First-principles data

| formula | space group | theory | volume per atom [A^3/atom] |
|---|---|---|---|
| Na$_{3}$CoNi$_{4}$O$_{8}$ | C2/m, monoclinic | PBE+U | 10 |